Calculated properties

At the DFT (LDA) level, CrMoSr2O6 [P4/mmm, tetragonal] ((001) in-plane biaxial strain of +2%, no out-of-plane cell relaxation) (remark: not the ground state; doubtful) shows an energy relative to the unstrained cell of 12.15 meV/atom.
According to PBEsol+D3(BJ), Al [Fm-3m] (+2% biaxial strain in the (001) plane, other dimensions held) (remark: doubtful) has an energy relative to the unstrained cell of 8.871 meV/atom.
At the MACE-MPA-0 (machine-learned potential) level, BaTiO3 [Amm2] (+1.2% biaxial strain in the (001) plane) shows an energy relative to the unstrained cell of 3.524 meV/atom and a mean in-plane stress, positive in tension of 3.392 GPa.
At the PET-MAD-S 1.6 (machine-learned potential) level, Ag3CuIn8 [C222] (-3% biaxial strain in the (001) plane) shows an energy relative to the unstrained cell of 11.40 meV/atom and a mean in-plane stress, positive in tension of -2.878 GPa.
At the DFT-PBEsol level, SnTi2Sr3O9 [P4/mmm, tetragonal] (uniaxial strain ε = -2.4% along [001]) shows an energy relative to the unstrained cell of 7.262 meV/atom and a uniaxial stress, positive in tension of -7.871 GPa.
At the MACE-MPA-0 (machine-learned potential) level, Mo6W [R-3, rhombohedral] ((0001)-plane biaxial strain: -2%) shows an energy relative to the unstrained cell of 17.42 meV/atom and a mean in-plane stress, positive in tension of -9.354 GPa.
According to DFT-PBEsol, ordered Ge0.4Si0.6 [C2/m, monoclinic] ((001)-plane biaxial strain: -1.2%) has an energy relative to the unstrained cell of 3.122 meV/atom and a mean in-plane stress, positive in tension of -1.987 GPa.
According to PET-OMat-S (machine-learned potential), neodymium tantalate [P2/c, monoclinic] ((010)-plane biaxial strain: -1%) has an energy relative to the unstrained cell of 2.532 meV/atom and a mean in-plane stress, positive in tension of -3.043 GPa.
At the PET-OMAD-S (machine-learned potential) level, ordered ZnS0.875Se0.125 [P3m1, trigonal] (uniaxial strain ε = +2% along [0001]) shows an energy relative to the unstrained cell of 2.810 meV/atom and a uniaxial stress, positive in tension of 2.312 GPa.
At the MACE-MPA-0+D3(BJ) (machine-learned potential) level, HgCs2F4 [I4/mmm, tetragonal] ((001)-plane biaxial strain: -3%) shows an energy relative to the unstrained cell of 7.579 meV/atom and a mean in-plane stress, positive in tension of -1.865 GPa.
According to EAM (force field), Ni3Co4Fe7 [P4/mmm, tetragonal] (uniaxial strain ε = -1.5% along [001]) has an energy relative to the unstrained cell of 0.392 meV/atom and a uniaxial stress, positive in tension of -0.738 GPa.
According to MEAM (force field), CuCo [P-6m2, hexagonal] (uniaxial strain ε = -0.8% along [11-20]) has an energy relative to the unstrained cell of 0.474 meV/atom and a uniaxial stress, positive in tension of -1.636 GPa.
According to Stillinger-Weber (force field), Zn3SSe2 [I-4m2, tetragonal] (uniaxial ε_[001] = -3%, ε_⊥ = 0) has an energy relative to the unstrained cell of 7.179 meV/atom and a uniaxial stress, positive in tension of -3.582 GPa.
At the PET-MAD-S 1.6 (machine-learned potential) level, ordered CdS0.5Se0.5 [Cm, monoclinic] (+4.5% shear deformation between [100] and [010]) shows an energy relative to the unstrained cell of 2.335 meV/atom and a shear stress of 0.597 GPa.
According to PET-OMAD-S (machine-learned potential), Mo6WTa [Pm, monoclinic] ((001)-plane biaxial strain: +1%) has an energy relative to the unstrained cell of 3.362 meV/atom and a mean in-plane stress, positive in tension of 3.477 GPa.
According to DFT-PBEsol, CuPt-ordered In0.5Ga0.5As ((0001)-plane biaxial strain: -1.2%) has an energy relative to the unstrained cell of 3.116 meV/atom and a mean in-plane stress, positive in tension of -1.604 GPa.
At the DFT-PBEsol level, Zr2NbN3 [P-3m1] (+2% biaxial strain in the (0001) plane) (remark: doubtful) shows an energy relative to the unstrained cell of 12.56 meV/atom.
According to PET-MAD-S 1.6 (machine-learned potential), AlCaLiP2 [Pmmm, orthorhombic] ((001)-plane biaxial strain: -2.25%) has an energy relative to the unstrained cell of 4.470 meV/atom and a mean in-plane stress, positive in tension of -1.349 GPa.
At the MACE-MPA-0 (machine-learned potential) level, Ni3PtCo3Fe [P-4m2, tetragonal] (uniaxial strain ε = -0.8% along [001]) shows an energy relative to the unstrained cell of 0.427 meV/atom and a uniaxial stress, positive in tension of -1.430 GPa.
According to MACE-MPA-0+D3(BJ) (machine-learned potential), HgPbTe2 [R3m, rhombohedral] ((0001) in-plane biaxial strain of +3.6%, no out-of-plane cell relaxation) has an energy relative to the unstrained cell of 15.12 meV/atom and a mean in-plane stress, positive in tension of 1.592 GPa.
At the DFT-PBEsol level, Bi2Mg2Ca [P-3m1, trigonal] (uniaxial ε_[11-20] = -4.5%, ε_⊥ = 0) shows an energy relative to the unstrained cell of 15.21 meV/atom and a uniaxial stress, positive in tension of -3.653 GPa.
At the DFT-PBEsol level, GeSi2O6 [C222] (+1.2% biaxial strain in the (001) plane) shows an energy relative to the unstrained cell of 1.452 meV/atom and a mean in-plane stress, positive in tension of 1.373 GPa.
According to PET-OMat-S (machine-learned potential), a two-dimensional crystal of ordered W0.5Mo0.5Se2 (in-plane strain: -0.8%, biaxial) has an energy relative to the unstrained cell of 1.661 meV/atom and a mean in-plane stress, positive in tension of -1.059 N/m.
At the PET-OMat-S (machine-learned potential) level, TaMo2Cu2Al6 [Cm] (+0.8% biaxial strain in the (001) plane) shows an energy relative to the unstrained cell of 0.917 meV/atom and a mean in-plane stress, positive in tension of 1.218 GPa.
At the vdW-DF-cx level, Ni3Rb2S4 [Fmmm, orthorhombic] (uniaxial strain ε = -1.5% along [010]) shows an energy relative to the unstrained cell of 0.976 meV/atom and a uniaxial stress, positive in tension of -0.996 GPa.
According to DFT (LDA), α-cesium chloride ((001) in-plane biaxial strain of +1.5%, no out-of-plane cell relaxation) has an energy relative to the unstrained cell of 2.401 meV/atom and a mean in-plane stress, positive in tension of 0.835 GPa.
At the LDA+U level, Cu2GaAlO4 [P-3m1] (+3.6% biaxial strain in the (10-10) plane) shows an energy relative to the unstrained cell of 35.31 meV/atom and a mean in-plane stress, positive in tension of 14.48 GPa.
At the DFT-PBE level, NaCl-type thallium iodide ((001) in-plane biaxial strain of +1%, no out-of-plane cell relaxation) shows an energy relative to the unstrained cell of 0.976 meV/atom and a mean in-plane stress, positive in tension of 0.335 GPa.
According to GFN1-xTB (tight binding), ordered Ga0.75Al0.25As [P3m1, trigonal] (uniaxial strain ε = -0.75% along [0001]) has an energy relative to the unstrained cell of 0.428 meV/atom and a uniaxial stress, positive in tension of -0.788 GPa.
According to MACE-MPA-0 (machine-learned potential), Nb2Ti3C2N3 [Imm2, orthorhombic] ((001) in-plane biaxial strain of -2.25%, no out-of-plane cell relaxation) has an energy relative to the unstrained cell of 24.07 meV/atom and a mean in-plane stress, positive in tension of -17.57 GPa.
At the DFT-PBEsol level, AgAlO2 [Pna21] (+1.2% biaxial strain in the (010) plane) shows an energy relative to the unstrained cell of 1.453 meV/atom and a mean in-plane stress, positive in tension of 1.677 GPa.
According to MACE-MPA-0+D3(BJ) (machine-learned potential), Ga6PAs5 [Cm] (-2.25% biaxial strain in the (001) plane) has an energy relative to the unstrained cell of 11.99 meV/atom and a mean in-plane stress, positive in tension of -3.913 GPa.